{"compound": "O-deficient site (V_O) with added N close to the a-Al2O3/a-InGa3Zn2O8 interface", "system": "1.1 Å into the a-InGa3Zn2O8 from interface 1", "method": "HSE", "remark": "one site in one model; a metastable level; this method missed its lab check", "0/-1 trap level above the valence band edge of amorphous InGa3Zn2O8 [eV]": 1.60}
{"compound": "O-deficient site (V_O) with added N close to the a-HfO2/a-InGa3Zn2O8 interface", "system": "0.1 Å into the a-HfO2 from interface 2", "method": "r²SCAN", "remark": "one site in one model; the glass itself may hold the carrier; includes a wider rearrangement of the stack; the same calculation in HSE06 missed its lab check", "+1/-1 trap level above the valence band edge of amorphous InGa3Zn2O8 [eV]": 1.33}